Computed values

When an O atom (bonded to 1 In, 1 Ga and 1 Zn at 1.83 to 2.11 Å) (the higher in coupling of 2 such) in amorphous InGaZnO4 with a low mass density of 5.53 g cm⁻³ (defect-free, quenched sample 4) is calculated with HSE06 on r2SCAN geometries (remark: such values missed their lab check; a learned potential made the glass), the quadrupole coupling C_Q of ¹⁷O is 5.56 MHz.